Computed values

[G₀W₀@r2SCAN (with r2SCAN's spin-orbit coupling added)] grumiplucite (Bi2HgS4) (C2/m): calculated direct QP gap minus fundamental QP gap (G_0W_0, SOC included) = 0.00 eV